r2SCAN+rVV10 predicts that monoclinic AgHgS in C2/m has an average electron effective mass of 0.32 m₀. r2SCAN+U predicts that orthorhombic KMoF₆ in Immm has an average electron effective mass of 21.00 m₀. r²SCAN predicts that RbOsO4 in I41/a has an average electron effective mass of 5.90 m₀. r2SCAN+rVV10 predicts that triclinic C₁₄H₁₅NO in P-1 has an average electron effective mass of 3.70 m₀. r2SCAN+rVV10 gives orthorhombic RaMnS₂ in Cmcm an average electron effective mass of 0.73 m₀. r²SCAN gives monoclinic TbCl₂F in C2/c an average electron effective mass of 2.00 m₀. r2SCAN+U gives orthorhombic Li₄TiF₇ in Imm2 an average electron effective mass of 38.00 m₀. r2SCAN+rVV10 gives CsKTlCl3 in P21/m an average electron effective mass of 1.60 m₀. r²SCAN predicts that orthorhombic K₃NaP₂O₇ in C222₁ has an average electron effective mass of 0.53 m₀. r²SCAN predicts that Li3RaP2 in C2/m has an average electron effective mass of 0.66 m₀. r2SCAN+U gives Mn2(SO4)3 in R-3 an average electron effective mass of 22.00 m₀. r²SCAN predicts that rhombohedral YWN₃ in R3c has an average electron effective mass of 0.68 m₀.